Computed values

PBEsol gives copper-site manganese in W2CuYO8 [P2/c] (sublattice concentration 1/4) a substitutional energy of -0.56 eV.